First-principles data

When an O atom (bonded to 2 In and 1 Ga; 3.67 Å from the defect) at an O vacancy holding one H (charge -1; as H on metal; the missing O was bonded to 1 Ga and 2 Zn; nearest metals Zn at 2.0 Å, Zn at 2.0 Å, Ga at 2.1 Å, In at 2.6 Å and Ga at 3.3 Å) in non-crystalline In–Ga–Zn oxide with [In]:[Ga]:[Zn] = 5:1:3 is calculated with LAK on r²SCAN geometries (remark: such values missed their lab check; a learned potential made the glass; metals trap two of the electrons, and in HSE06 such forms are almost never as stable as charge +1), the nuclear quadrupole coupling constant C_Q of ¹⁷O is 4.30 MHz.

We ran transition-state theory on PBE0-D3(BJ) on the gas-phase reaction ZrCl3(NiPr2) → ZrCl3(NHiPr) + propene (remark: not checked against measurements) and found that its decadic logarithm of k∞ in s⁻¹ at a temperature of 200 °C is -15.6, its decadic logarithm of k∞ in s⁻¹ at a temperature of 300 °C is -10.4 and its decadic logarithm of k∞ in s⁻¹ at a temperature of 400 °C is -6.7.

When a silicon dopant on an indium site in rhombohedral ZnInGaO₄ in R3m is calculated with DD-RSH-CAM, the shortest Si–O separation, defect charge +1 is 1.85 Å and the off-centre displacement of the Si atom at charge +1 is 0.01 Å.

We ran DFT-r2SCAN on an O atom (bonded to 1 In, 1 Ga and 1 Zn at 1.85 to 2.18 Å) in non-crystalline In–Ga–Zn oxide with [In]:[Ga]:[Zn] = 4:2:3 (no defects, quench #4) (remark: such values missed their lab check; a learned potential made the glass) and found that its nuclear quadrupole coupling constant C_Q of ¹⁷O is 4.75 MHz and its asymmetry parameter η of the electric field gradient tensor is 0.79.

We ran harmonic transition-state theory on r²SCAN+rVV10//rev-vdW-DF2 on CHC(C)O(ads) → CC(C)O(ads) + H(ads) on the Mo(321) surface (remark: the same calculation in rev-vdW-DF2 missed its lab check on barriers) and found that its log₁₀ of the forward rate constant k_f (s⁻¹) at 200 °C is 4.4, its log₁₀ of the forward rate constant k_f (s⁻¹) at 300 °C is 6.0, its log₁₀ of the forward rate constant k_f (s⁻¹) at 400 °C is 7.1 and its log10 of the backward rate constant in site⁻¹ s⁻¹ at 300 °C and unit coverages is 4.2.

When a silver dopant on a gallium site in GaN (charge state -2, free-carrier scattering neglected, directionally averaged) is calculated with r²SCAN + T-matrix and Boltzmann transport (remark: this method missed its lab check on dopants that give free carriers; the defect's scattering is probably a little low), the lattice heat conductivity for 1 × 10¹⁷ defects per cubic centimetre at 300 K is 239 W/m·K, the κ_lat(300 K) at a defect concentration of 1×10¹⁸ cm⁻³ is 229 W/m·K, the k_L (300 K, defect conc. 1e19 cm⁻³) is 184 W/m·K, the phononic thermal conductivity at 300 K with 1 × 10²⁰ defects per cubic centimeter is 91.3 W/m·K and the lattice thermal conductivity at 300 K for a defect concentration of 1 × 10²¹ cm⁻³ is 31.9 W/m·K.

We ran r²SCAN on r²SCAN+rVV10 geometries on a surface Al atom (bonded to 6 Ni and 2 Al, and to O of the adsorbate; 0.2 Å above the adsorbate-free surface's top heavy atom) beside intact adsorbed EtOH on NiAl(110) (clean surface) (coverage 1.08 × 10¹⁴ cm⁻²) and found that its Bader effective charge of aluminum in the ground state is 1.77 e and its Bader charge on Al in the core-hole state, including the charge of the hole is 0.35 e.

When H atoms randomly occupying interstitial sites in orthorhombic NiSi in Pnma (3.1 defects per 100 lattice sites) is calculated with DFT-PBEsol, the closest H···H contact is 3.02 Å, the minimum interatomic distance r_min for H-Ni pairs is 1.65 Å, the minimum interatomic distance r_min for H-Si pairs is 1.92 Å, the closest Ni···Ni contact is 2.60 Å, the minimum interatomic distance r_min for Ni-Si pairs is 2.22 Å and the closest Si···Si contact is 2.57 Å.

When an isolated Cu adatom on Cu(111) with 0.25 ML of Ge substituted into the surface layer is calculated with transition-state theory on PBEsol with r²SCAN+rVV10's prefactor (remark: not checked against measurements; the added element's arrangement is assumed; only a scale, as the barrier is under 3 kT), the hopping rate per path in the easiest direction at 250 °C is 1.1e+11 s⁻¹ and the hopping rate per path in the easiest direction at 400 °C is 1.9e+11 s⁻¹.

When an O vacancy near the interface of Hf₀.₅Zr₀.₅O₂/SiO₂ on the (001) surface of Si (0.8 Å into the amorphous SiO2 from interface 3, the second interface of SiO2 with Hf0.5Zr0.5O2, at a site bonded to 1 Hf + 1 Si + 1 Zr) is calculated with DFT-HSE06 (remark: one site in one model; this method missed its lab check), the isotropic hyperfine coupling constant A_iso of the 177Hf nucleus with the most spin density, charge state +1 is 279.8 MHz.

When Sr-Zr co-doped wurtzite GaN with 25% Sr and 25% Zr on the cation sites (stress-free, Ga₂₄Sr₁₂Zr₁₂N₄₈ SQS supercell, one configuration) is calculated with r²SCAN+rVV10 (remark: this method missed its lab check), the ε_∞,⊥ is 6.28 and the ε_∞,∥ is 6.27.

When a fluorine dopant on an oxygen site neighboring a fluorine interstitial in quartz (SiO₂) in P3₂21 (charge state 0, C1 symmetry) is calculated with PBEsol at r²SCAN's lattice, the d_min(F–Si) at the defect is 1.591 Å and the 2nd shortest d(F–Si) at the defect is 1.598 Å.

When the CH₂CH₂OH* + O* → CHCH₂OH* + OH* step on the (0001) surface of Ru is calculated with r²SCAN+rVV10//rev-vdW-DF2 (remark: not checked against measurements), the reaction energy for separately adsorbed reactants and products is 0.51 eV.

We ran scalar-relativistic LDA on the boron–magnesium neutral-atom pair in isolation (ΔE = E_pair − ΣE_atom, lowest electronic state identified) (remark: not checked against measurements) and found that its interaction energy ΔE_int at 2.2 Å is -1.009 eV.

When the gas-phase dissociative electron attachment e⁻ + GaH3(thf) → GaH2(thf)⁻ (as loosely held pieces) + H (thf: tetrahydrofuran) is calculated with r²SCAN-D4//ωB97X-D3(BJ) (remark: not checked against measurements), the thermochemical reaction threshold ΔE(0 K) is 2.65 eV.

We ran DD-PBE0 on HSE06 geometries on an iron dopant on an aluminum site in sapphire (Al₂O₃) (charge -2, spin 3/2, about C3 symmetry, nucleus: Al with 6 O at 1.83 to 1.99 Å, 3.38 Å from the atom with the most spin, mean of 3 alike) and found that its ²⁷Al quadrupolar coupling constant is -7.30 MHz and its N↑ − N↓ in the atom's Voronoi cell is 0.001 electrons.